CdZn2Te3 (C2221), Ga substituting for Zn (site 2 of 2), 1 in 8
functional: GGA-PBEsol
remark: doubtful: it relaxed to a cell whose proportions differ from the given one's by over 8%
substitution energy: 0.92 eV

As$_{4}$MoV (Cm), As-site P (P$_\text{As}$) (next to 3 As, 2 Mo and 1 V), 1/24 substitution
functional: HSE
substitution energy: -0.31 eV

CuIn$_{3}$Ir$_{2}$Mg$_{3}$ (P$\bar{6}$2m), Mg-site Li (Li$_\text{Mg}$), 1/9 substitution
functional: r²SCAN+SOC
substitution energy: 0.25 eV

A15 PtTi$_{3}$, Ti-site Ge (Ge$_\text{Ti}$), 1/24 substitution
functional: optB88-vdW
remark: doubtful: it includes the strain energy of another functional's geometry
substitution energy: 0.12 eV

Co$_{6}$Cu (C2/m), Co-site Ga (Ga$_\text{Co}$) (next to 10 Co and 2 Cu), 1/30 substitution
functional: HSE
remark: doubtful: it includes the strain energy of another functional's geometry
substitution energy: -0.33 eV

As$_{2}$P$_{3}$SSc$_{6}$ (P$\bar{1}$), Sc-site Y (Y$_\text{Sc}$) (next to 1 As, 3 P and 2 S), 1/18 substitution
functional: PET-OMat-S (machine-learned potential)
substitution energy: -0.24 eV

C$_{2}$N$_{3}$Ti$_{4}$V (R3m), Ti-site Pb (Pb$_\text{Ti}$) (site 1 of 4), 1/16 substitution
functional: SCAN+rVV10
remark: doubtful: it includes the strain energy of another functional's geometry
substitution energy: 9.82 eV

FeHf$_{4}$Pt (P4/mcc), Fe-site Os (Os$_\text{Fe}$), 1/4 substitution
functional: r²SCAN
substitution energy: -1.12 eV

Sc4FeCo3 (I4/mmm), Ga substituting for Co (site 1 of 2), 1 in 12
functional: SevenNet-0 (machine-learned potential)
substitution energy: -0.22 eV

PdIn (Pm-3m), Na substituting for In, 1 in 16
functional: BEEF-vdW
remark: doubtful
substitution energy: 0.14 eV

MgNY$_{2}$ (P6$_{3}$/mmc), Mg-site Ni (Ni$_\text{Mg}$), 1/8 substitution
functional: r²SCAN+rVV10
remark: doubtful: it includes the strain energy of another functional's geometry
substitution energy: 1.12 eV

ZrTiSnS6, Br substituting for S (site 1 of 2) in a sheet, 1 in 24
functional: r²SCAN
substitution energy: -0.61 eV

BeO (P4$_{2}$/mnm), O-site Br (Br$_\text{O}$), 1/32 substitution
functional: MS-PBEl
remark: doubtful: it includes the strain energy of another functional's geometry
substitution energy: 11.68 eV

BPd$_{2}$ (Pnnm), Pd-site W (W$_\text{Pd}$), 1/16 substitution
functional: r²SCAN+SOC
remark: doubtful: it includes the strain energy of another functional's geometry
substitution energy: 2.28 eV

ordered CdSe$_{0.5}$Te$_{0.5}$ (P3m1), Cd-site Bi (Bi$_\text{Cd}$) (next to 1 Se and 3 Te), 1/16 substitution
functional: r²SCAN+D3(BJ)-ATM
remark: doubtful: it includes the strain energy of another functional's geometry
substitution energy: 2.32 eV

GeIr$_{2}$Mg$_{4}$Si (P$\bar{6}$m2), Ge-site Sb (Sb$_\text{Ge}$), 1/4 substitution
functional: r²SCAN
substitution energy: 0.54 eV

AlAs$_{2}$In$_{2}$Sb (I$\bar{4}$m2), As-site Si (Si$_\text{As}$), 1/10 substitution
functional: r²SCAN+SOC
remark: doubtful
substitution energy: 1.68 eV

anti-ThCr2Si2-type BiLa$_{2}$O$_{2}$, Bi-site Hf (Hf$_\text{Bi}$), 1/5 substitution
functional: GGA-PBEsol
substitution energy: 3.62 eV

AsGa$_{6}$Sb$_{5}$ (R3), Ga-site Al (Al$_\text{Ga}$) (site 4 of 4), 1/12 substitution
functional: HSE
remark: doubtful: it includes the strain energy of another functional's geometry
substitution energy: -0.05 eV

Bi$_{2}$Cl$_{9}$Cs$_{3}$ (P321), Bi-site Sb (Sb$_\text{Bi}$), 1/4 substitution
functional: GGA-PBEsol
substitution energy: 0.38 eV

CaY2ZrAs4 (P2/m), Si substituting for As (next to 1 Ca, 3 Y and 2 Zr), 1 in 16
functional: PET-MAD-S 1.6 (machine-learned potential)
substitution energy: 2.23 eV

ordered In$_{0.5}$Ga$_{0.5}$As (Pmm2), In-site Cd (Cd$_\text{In}$) (site 1 of 2), 1/6 substitution
functional: vdW-DF2
substitution energy: 0.56 eV

Ag$_{3}$AsS$_{4}$ (Pmn2$_{1}$), Ag-site Na (Na$_\text{Ag}$) (site 2 of 2), 1/12 substitution
functional: r²SCAN
substitution energy: -1.85 eV

MgNi4P2 (P42/mnm), Al substituting for Mg, 1 in 4
functional: SevenNet-0 (machine-learned potential)
substitution energy: 0.87 eV

Si8Ge3Sn5 (P1), Pb substituting for Si (site 5 of 8), 1 in 16
functional: HSE
remark: doubtful: it includes the strain energy of another functional's geometry
substitution energy: 0.88 eV

TiGeSe6 (P-1), Y substituting for Ti, 1 in 4
functional: r²SCAN+D3(BJ)
substitution energy: -0.32 eV

Cd$_{5}$MgSe$_{2}$Te$_{4}$ (P3m1), Te-site Sb (Sb$_\text{Te}$) (site 3 of 4), 1/12 substitution
functional: GGA-PBEsol
substitution energy: 2.08 eV

Ba2SrMgO (P4/mmm), Y substituting for Ba, 1 in 12
functional: r²SCAN+rVV10
substitution energy: -0.19 eV

scheelite-type MoO$_{4}$Sr (I4$_{1}$/a), Mo-site Sc (Sc$_\text{Mo}$), 1/4 substitution
functional: BEEF-vdW
substitution energy: 4.22 eV

Ba$_{4}$Mg$_{3}$ (Cmmm), Mg-site Al (Al$_\text{Mg}$), 1/12 substitution
functional: LDA
remark: doubtful: it includes the strain energy of another functional's geometry
substitution energy: -0.06 eV

V3AlC2 (P63/mmc), N substituting for C, 1 in 16
functional: GGA-PBEsol
substitution energy: -1.22 eV

Sr3Fe2CoO9 (P-3m1), Ta substituting for Sr (site 1 of 2), 1 in 9
functional: GGA-PBEsol
substitution energy: 1.33 eV